{"formula": "SiH2F2(ads) → SiH2F(ads) + F(ads) on the W(110) surface", "xc": "optB88-vdW//rev-vdW-DF2", "remark": "not checked against measurements", "reaction energy relative to isolated adsorbed species, without coadsorbate interactions [eV]": 0.15}
{"formula": "the reaction SiI3N(C(CH3)(NCH3))(CH3)* → SiI2N(C(CH3)(NCH3))(CH3)* + I* on Ru/Si-terminated CsCl-type RuSi(110)", "xc": "r²SCAN+rVV10//rev-vdW-DF2", "remark": "not checked against measurements; a lower, chelated state may have been missed", "reaction energy relative to isolated adsorbed species, without coadsorbate interactions [eV]": -2.21}
{"formula": "reaction cyclo[CCCHCHCHCH]* → CHCHCHCHCC* on Si-terminated tetragonal WSi2(112)", "xc": "rev-vdW-DF2", "remark": "not checked against measurements; the surface itself rearranges", "reaction energy relative to isolated adsorbed species, without coadsorbate interactions [eV]": 0.64}
{"formula": "the reaction CH3C(C)(CH3)NH2* → CH3C(C)CH3* + NH2* on Ni(111)", "xc": "optB88-vdW//rev-vdW-DF2", "remark": "not checked against measurements", "reaction energy relative to isolated adsorbed species, without coadsorbate interactions [eV]": -0.18}
{"formula": "surface dissociation step CH3NH* + * → CH3N* + H* on Hf/N-terminated HfN(100)", "xc": "RPBE//rev-vdW-DF2", "remark": "not checked against measurements; the program warned about an electronic state", "reaction energy relative to isolated adsorbed species, without coadsorbate interactions [eV]": 0.06}
{"formula": "a-GeO2", "case": "reaction Ge-O + H2O → Ge-OH + H-O of one molecule with one Ge-O bond, single site chosen for a low-energy TS and product: bond length 1.77 Å, Ge under attack bound to 4 O, departing O bound to 2 Ge with a bond angle of 114°", "xc": "PBE0-D3(BJ) on r²SCAN+rVV10 geometries", "remark": "the same calculation in r2SCAN+rVV10 missed its lab check on reaction energies; a learned potential made the glass", "ΔE_rxn (vs. free molecule + empty glass, negative = favourable) [eV]": -0.73}
{"formula": "dissociation of adsorbed Al(CH3CH(CH2)CH3) into adsorbed Al and adsorbed CH3CH(CH2)CH3 on the Al-terminated RuAl(100) surface", "xc": "optB88-vdW//rev-vdW-DF2", "remark": "this method puts whole depositions too far uphill", "reaction energy relative to isolated adsorbed species, without coadsorbate interactions [eV]": -0.33}
{"formula": "otherwise clean Ge(001)-2×1 with in-plane strain ε∥ = −3.0%", "case": "reaction Cl* + H* → HCl(g) (recombinative desorption) at the two atoms of one dimer (Ge-Cl and Ge-H), surface cell area 2.41 nm²", "xc": "RPBE//r²SCAN+rVV10", "remark": "not checked against measurements", "net reaction energy to the desorbed, separated products [eV]": 1.22, "energy of reaction to the adsorbed products (desorption not included) [eV]": 1.27, "desorption energy of the gaseous product [eV]": -0.04}
{"formula": "reaction CH3CH(CH)NC(CH3)O* + O* → CH3CH(C)NC(CH3)O* + OH* on the Co(0001) surface", "xc": "rev-vdW-DF2", "remark": "not checked against measurements", "reaction energy relative to isolated adsorbed species, without coadsorbate interactions [eV]": 0.18}
{"formula": "loss of one Cl atom from adsorbed SiClOCH3 to the surface, forming SiOCH3* and Cl*, on Si-terminated NbSi2(10-12)", "xc": "RPBE//rev-vdW-DF2", "remark": "not checked against measurements", "reaction energy relative to isolated adsorbed species, without coadsorbate interactions [eV]": -0.72}
{"formula": "reaction RhH(PF3)2* + H* → Rh(PF3)2* + H2* on the Rh(111) surface", "xc": "rev-vdW-DF2", "remark": "this method puts whole depositions too far uphill; a bond is so stretched that an adsorbate may be little more than its pieces; a ligand is bound by another atom than usual", "reaction energy relative to isolated adsorbed species, without coadsorbate interactions [eV]": 0.63}
{"formula": "clean copper (111) surface", "case": "reaction Hf(MeCp)2Me(OMe) → Hf(MeCp)2(OMe)* + Me* (Hf(MeCp)2Me(OMe) = methoxo(methyl)bis(methylcyclopentadienyl)hafnium) at a full inhibitor layer of aniline (bound by aniline → C6H6N* + ½ H2; 5.4 per nm²), less one molecule per cell,, 1.48 nm² surface unit cell", "xc": "r²SCAN+rVV10", "remark": "not checked against measurements; a surface atom is drawn up, over an unknown barrier", "reaction energy with the products still adsorbed, referenced to the separated reactants [eV]": 1.40}
{"formula": "amorphous HfO2 with 6.7 OH/nm²", "case": "reaction O-H* + Ta(NMe2)5 → O-Ta(NMe2)4* + HNMe2 (first ligand exchange), surface cell area 1.19 nm²", "xc": "r²SCAN+rVV10", "remark": "not checked against measurements; one patch of a glass that a learned potential made", "E(separated products) − E(separated reactants) [eV]": -1.50, "E(separated products, best site found) − E(separated reactants) [eV]": -2.14, "pre-desorption reaction energy, from separated reactants to adsorbed products [eV]": -1.82, "desorption energy of the gaseous product [eV]": 0.32}
{"formula": "transfer of hfac from adsorbed Ir(hfac)(CO)2 to the Ir(111) surface to leave adsorbed Ir(CO)2", "case": "hfac: hexafluoroacetylacetonate", "xc": "r²SCAN+rVV10//rev-vdW-DF2", "remark": "this method puts whole depositions too far uphill", "reaction energy relative to isolated adsorbed species, without coadsorbate interactions [eV]": 0.12}
{"formula": "CH3C(C)CHC(C)CH3* → CH3C(C)CH* + CH3CC* on Ru(0001) precovered with 3.9 N atoms/nm²", "case": "1.02 nm² surface supercell", "xc": "optB88-vdW//rev-vdW-DF2", "remark": "not checked against measurements; the layer rearranges into a higher form than its reference, and a lower one may exist; the search may have missed a lower arrangement of the layer", "reaction energy relative to isolated adsorbed species, without coadsorbate interactions [eV]": 0.85}
{"formula": "elementary step CH3CHC* + * → CH2CHC* + H* on θ-CuAl2(001) with Al termination", "xc": "RPBE//rev-vdW-DF2", "remark": "not checked against measurements", "reaction energy relative to isolated adsorbed species, without coadsorbate interactions [eV]": 0.27}